Simulation summary

Q: What does DFT-r2SCAN give for In5PAs2Sb2 in Imm2, no. 44 (applied [100]–[001] shear of +2.4%)?
A: The lowest optical phonon at the zone centre (negative if imaginary) is 40.09 cm⁻¹.